Computed values

MgRuGe (P4/nmm) / r²SCAN / volumetric mass density: 6.36 g/cm^3 / decomposition energy ΔEd (compound minus competing phases): -104 meV per atom / cohesive energy per atom: 4.33 eV per atom / DOS at EF: 0.31 per eV per atom
tetragonal LiPtSi (P4/nmm, #129) / PBE / volumetric mass density: 7.36 g/cm^3 / decomposition energy ΔEd (compound minus competing phases): 119 meV per atom / cohesive energy per atom: 4.46 eV per atom / DOS at EF: 0.33 per eV per atom